Computed values

Crystal, Functional, "r(Te-O), leaving ligand, reactant geometry [Å]", Total Wiberg-Mayer bond order to the leaving ligand, Reciprocal of the compliance constant of the bond that breaks [N/m], sum of Bader atomic charges over the leaving ligand in the reactant [e], Electronic dissociation energy to unrelaxed fragments [kJ mol⁻¹]
gas-phase reaction Te(OtBu)2 → Te(OtBu) + OtBu, PBE0-D3(BJ), 1.945, 0.82, 317, -0.56, 258